{"compound": "delafossite CuInO2", "space_group": "R-3m", "method": "MACE-MPA-0 (machine-learned potential)", "formation energy [eV/atom]": -1.28}